Calculated properties

[r2SCAN+rVV10] monoclinic Te2O5(001) on top of monoclinic MgV2O6(001): interface dipole potential step ΔV = 0.13 eV
[r2SCAN+rVV10] hexagonal GaN(10-10) on top of zircon-type TaBO4(110): interface dipole potential step ΔV = 0.31 eV
[r2SCAN+rVV10] monoclinic BiScO3(010) on top of orthorhombic ScAlN2(010) [wurtzite (10-10)]: interface dipole potential step ΔV = 0.37 eV
[r2SCAN+rVV10] F-43m SiGe(110) on F-43m GaP(110): interfacial dipole shift = 0.09 eV
[r2SCAN+rVV10] rhombohedral Sb2TeSe2(0001) on top of zinc-blende ZnTe(110): interface dipole potential step ΔV = 0.01 eV
[r2SCAN+rVV10] monoclinic Ni3Sn4(100) on top of orthorhombic ZnSiN2(120): interface dipole potential step ΔV = -0.35 eV
[r2SCAN+rVV10] cubic HfB12(111) on top of hexagonal BaAgP(0001): interface dipole potential step ΔV = 3.57 eV
[r2SCAN+rVV10] I41md TaAs(001) on P213 RuGe(100): interface dipole potential step ΔV = -0.36 eV